formula; symmetry; case; functional; remark; result
RhPtO4; P3m1; -; PBE+D3(BJ); doubtful; N(E) within ~0.4 eV of E_F 0.458 states/eV per atom
WVSe2Te2; P-6m2; -; DFT (r2SCAN); -; "N(E) within ~0.4 eV of E_F 0.156 states/eV per atom; near-E_F spin polarization -18.09 %; maximum site-projected spin moment 1.167 Bohr magnetons"
MoP (molybdenum phosphide); P3m1; neutral V_Mo center, simulation box of 36 atoms; DFT (r2SCAN); -; N(E) within ~0.4 eV of E_F 0.390 states/eV per atom
Si3C2; R-3m; neutral C_Si center (next to 1 C), simulation box of 40 atoms; DFT-PBE; -; N(E) within ~0.4 eV of E_F 0.113 states/eV per atom
TiTaRe2; Fm-3m; -; DFT (LDA); -; N(E) within ~0.4 eV of E_F 0.537 states/eV per atom
LaIrSi3; I4mm; -; DFT (LDA); -; N(E) within ~0.4 eV of E_F 0.325 states/eV per atom
orthorhombic dinickel germanide; -; Si_Ge center, Si doping level: 25%; DFT-PBEsol; -; N(E) within ~0.4 eV of E_F 0.470 states/eV per atom
Ni2B (dinickel boride); I4/mcm; Cu_Ni center, on 1 of 16 sublattice sites; DFT-PBE; -; N(E) within ~0.4 eV of E_F 0.596 states/eV per atom
CaCu5-type YNi5; -; neutral Y_Ni center (6-fold site), simulation box of 36 atoms; DFT (r2SCAN); -; "N(E) within ~0.4 eV of E_F 0.850 states/eV per atom; near-E_F spin polarization -44.15 %; net magnetic moment of the simulation cell (spin only) 8.887 Bohr magnetons; maximum site-projected spin moment 0.460 Bohr magnetons"
Au5CoSn6; P-3m1; -; DFT (r2SCAN); -; N(E) within ~0.4 eV of E_F 0.410 states/eV per atom
AgCuAu2Sn2; Cmcm; -; WC; -; N(E) within ~0.4 eV of E_F 0.340 states/eV per atom
Si6CGe5; P3m1; neutral V_Ge center (site 4 of 5), simulation box of 36 atoms; GFN1-xTB (tight binding); -; N(E) within ~0.4 eV of E_F 0.284 states/eV per atom
zinc-blende GaBi; F-43m; Se substituting for Bi, 6.25% Se; DFT-PBE; -; N(E) within ~0.4 eV of E_F 0.147 states/eV per atom
NiAsSe; P2_13; N_Se center, on 1 of 8 sublattice sites; DFT-PBE; -; N(E) within ~0.4 eV of E_F 0.499 states/eV per atom
fcc elemental silver; -; -; DFT-PBEsol; doubtful: the k-mesh, or the interpolation on it, may be too coarse; N(E) within ~0.4 eV of E_F 0.310 states/eV per atom
GdY2Fe9; R3m; -; DFT (r2SCAN); -; "N(E) within ~0.4 eV of E_F 0.787 states/eV per atom; near-E_F spin polarization -57.07 %; maximum site-projected spin moment 6.483 Bohr magnetons"